First-principles data

[r2SCAN on HSE06 geometries] monoclinic zirconium dioxide, Nb(Zr)-Sr(Zr) complex, charge -2, spin 1/2, about C1 symmetry, nucleus: O with 1 Nb at 2.04 Å and 2 Zr at 2.08 to 2.14 Å, 2.04 Å from the atom with the most spin (remark: in a test radical the isotropic part was over 25% off the all-electron value): isotropic ¹⁷O HFCC = -0.48 MHz, electron–nuclear dipolar coupling constant T for ¹⁷O (A∥ = A_iso + 2T) = -3.25 MHz
[PBEsol on HSE06 geometries] HfO2 (Pca21), Ti on Hf's site next to Zr on Hf's site, charge +1, spin 1/2, about C1 symmetry, nucleus: O with 2 Hf at 2.14 to 2.26 Å, 1 Ti at 2.15 Å and 1 O at 2.30 Å, with the most spin (remark: a lower, rearranged state exists; the electron may be partly the host's own): isotropic ¹⁷O HFCC = -32.0 MHz, electron–nuclear dipolar coupling constant T for ¹⁷O (A∥ = A_iso + 2T) = -73.4 MHz, C_Q(¹⁷O) = -6.62 MHz, local spin population from Voronoi analysis = 0.483 electrons
[PBEsol on HSE06 geometries] sapphire (aluminum oxide), Hf(Al)-O(i) complex, charge 0, spin 1/2, about C1 symmetry, nucleus: O with 4 Al at 1.86 to 1.98 Å, 2.27 Å from the atom with the most spin (remark: this charge is never the stable one): isotropic ¹⁷O HFCC = -20.7 MHz, electron–nuclear dipolar coupling constant T for ¹⁷O (A∥ = A_iso + 2T) = -7.82 MHz, C_Q(¹⁷O) = 1.87 MHz, local spin population from Voronoi analysis = 0.046 electrons
[HSE06 hybrid DFT] ordered Hf0.5Zr0.5O2 (Pc), Mg(Hf)-Ta(Hf) complex, polar orthorhombic phase, Hf and Zr in alternate (001) planes, charge 0, spin 1/2, about C1 symmetry, nucleus: O with 1 Hf at 2.06 Å and 2 Zr at 2.06 to 2.17 Å, 2.82 Å from the atom with the most spin: isotropic ¹⁷O HFCC = -5.10 MHz, electron–nuclear dipolar coupling constant T for ¹⁷O (A∥ = A_iso + 2T) = -3.74 MHz, C_Q(¹⁷O) = -1.15 MHz, η_Q = 0.62, local spin population from Voronoi analysis = 0.019 electrons, l = 0 projected spin population in the atom's PAW sphere = 0.001 electrons